First-principles data

Compound	Space group	Case	Method	Remark	Result
CaCs$_2$ClI$_3$	Immm, no. 71	-	HSE06	-	formation energy -2.0 eV per atom
silver difluoride (010) surface	Pbcn, no. 60	15.9 Å film	HSE06	doubtful: it includes the strain energy of another functional's geometry	surface energy 0.8 J/m²
potassium hexafluoroplatinate(V)	R$\bar{3}$m, no. 166	-	PET-MAD-S 1.6 (machine-learned potential)	-	volume 15 Å³ per atom
Mn$_2$TaSi (110) surface	Fm$\bar{3}$m, no. 225	6.2 Å film	PBEsol	-	magnetic moment 0.6 μB per atom
Fr5AuBr4	I4/mmm	-	HSE06	-	computed band gap 3.0 eV
SnAuCa$_4$N$_2$ (010) surface	Amm2, no. 38	5.2 Å film	r2SCAN	-	mean distance to the nearest neighbour 2.413 Å; distance between the film's outermost nuclei 3.770 Å; shortest distance between two atoms 2.200 Å
FeLiCs$_2$Cl$_6$ (110) surface	Fm$\bar{3}$m, no. 225	7.1 Å film	r2SCAN+rVV10	not the ground state	magnetic moment 0.5 μB per atom
BiSr$_3$O$_6$	R$\bar{3}$, no. 148	antimony atom occupying a bismuth lattice site (Sb$_{\mathrm{Bi}}$) (site 2 of 2), 1 in 4	r2SCAN	-	lattice constant a 10.07 Å; lattice constant c 11.79 Å; mean distance from the doped site to its 6 nearest neighbours 2.001 Å; change in volume per atom -1.185 %